First-principles data

PBEsol+D3 run on CaMgSi in F-43m, #216 finished: bulk modulus = 48 GPa
DFT-PBEsol run on Ta3W in P4/mmm, #123 finished: bulk modulus = 235 GPa
PET-MAD-S 1.6 (machine-learned potential) run on InTlBi2 in I-42d finished: bulk modulus = 35 GPa
DFT-PBEsol run on Mg2YAg in F-43m finished: bulk modulus = 56 GPa
DFT-PBEsol run on Sc3RuGa3Ge2 in P-62m finished: bulk modulus = 111 GPa
rVV10 run on ZrVS4 in P2/m, #10 finished: bulk modulus = 42 GPa
DFT-PBEsol run on Ta3Ir in Pm-3n finished: bulk modulus = 262 GPa
PET-OMAD-S (machine-learned potential) run on Ti6P in P-31m, #162 finished: bulk modulus = 108 GPa
PET-OMat-S+D3(BJ) (machine-learned potential) run on Na2ThP2 in P-3m1, #164 finished: bulk modulus = 55 GPa
DFT-PBEsol run on Na2In3Br4Cl in C2/m, #12 finished: bulk modulus = 18 GPa
PET-MAD-S 1.6 (machine-learned potential) run on CuGeTe in Pmn2_1, #31 finished: bulk modulus = 70 GPa
SevenNet-0 (machine-learned potential) run on CdHgZn2S4 in R3m, #160 finished: bulk modulus = 58 GPa
PET-MAD-S 1.6 (machine-learned potential) run on Sc4PTe4 in C2/m, #12 finished: bulk modulus = 50 GPa
HSE12 run on V4GaSnC2 in P-6m2, #187 finished: bulk modulus = 193 GPa
MACE-MPA-0 (machine-learned potential) run on Nb3Ag2 in I4/mmm finished: bulk modulus = 127 GPa
MACE-MPA-0 (machine-learned potential) run on ScTiNi4 in F-43m, #216 finished: bulk modulus = 170 GPa